rhombohedral Al2VO4 (R-3m) by r2SCAN+U → density 3.75 g/cm³, energy above competing phases 171 meV/atom, states at Fermi level 0.17 per eV per atom
triclinic Mg2(SO4)S (P-1) by r2SCAN+rVV10 → density 2.68 g/cm³, energy above competing phases 88 meV/atom, cohesive energy 4.66 eV/atom
tetragonal YC (I4/mmm) by r2SCAN+rVV10 → density 4.77 g/cm³, energy above competing phases 296 meV/atom, cohesive energy 6.21 eV/atom, states at Fermi level 0.37 per eV per atom
tetragonal Sr3TaO5 (P4/mmm) by r2SCAN → density 5.89 g/cm³, energy above competing phases 193 meV/atom, cohesive energy 5.98 eV/atom, states at Fermi level 0.07 per eV per atom
rhombohedral HfMnZn2 (R-3m) by r2SCAN → density 9.56 g/cm³, energy above competing phases 38 meV/atom, cohesive energy 3.32 eV/atom, states at Fermi level 0.39 per eV per atom
tetragonal SrNbWO6 (P4mm) by r2SCAN → density 6.33 g/cm³, energy above competing phases 47 meV/atom, cohesive energy 6.53 eV/atom, states at Fermi level 0.18 per eV per atom
BiRuO4 (C2) by r2SCAN+rVV10 → density 7.88 g/cm³, energy above competing phases 51 meV/atom, cohesive energy 4.64 eV/atom
monoclinic MnZr3N5 (P21/m) by r2SCAN → density 6.28 g/cm³, energy above competing phases 54 meV/atom, cohesive energy 6.40 eV/atom